Simulation summary

- spinel CdSc2S4: HSE06 total magnetic moment per atom 0.0 Bohr magnetons per atom
- matlockite-type CaHBr: r2SCAN total magnetic moment per atom 0.0 Bohr magnetons per atom
- CrB-type CaSi: r2SCAN total magnetic moment per atom 0.0 Bohr magnetons per atom
- rubidium gold telluride RbAuTe (P63/mmc, hexagonal): r2SCAN+rVV10 total magnetic moment per atom 0.0 Bohr magnetons per atom
- cubic LaAlO3: r2SCAN total magnetic moment per atom 0.0 Bohr magnetons per atom
- Na6HSe2F (Fm-3m, cubic): r2SCAN+rVV10 total magnetic moment per atom 0.0 Bohr magnetons per atom
- MgAlTe2I (P3m1): r2SCAN+rVV10 total magnetic moment per atom 0.0 Bohr magnetons per atom
- NbCrP (Pnma): PBE total magnetic moment per atom 0.5 Bohr magnetons per atom
- ScRhPdSn2 (P3m1): r2SCAN total magnetic moment per atom 0.0 Bohr magnetons per atom
- hafnium aluminum boride HfAl2B6 (P6/mmm, hexagonal): PBEsol total magnetic moment per atom 0.0 Bohr magnetons per atom
- silver gallium chloride AgGaCl5 (I-4, tetragonal): r2SCAN+rVV10 total magnetic moment per atom 0.0 Bohr magnetons per atom
- LaYCCl2 (P3m1): HSE06+D3 total magnetic moment per atom 0.0 Bohr magnetons per atom
- BaPd12B4 (Im-3): r2SCAN total magnetic moment per atom 0.0 Bohr magnetons per atom
- beryllium aluminum sulfide Be2Al2S5 (C2, monoclinic): PBEsol total magnetic moment per atom 0.0 Bohr magnetons per atom
- CaOsCdH6 (F-43m): r2SCAN+D3 total magnetic moment per atom 0.0 Bohr magnetons per atom
- Li10Sc3TeBr17 (I-4c2, tetragonal): r2SCAN total magnetic moment per atom 0.0 Bohr magnetons per atom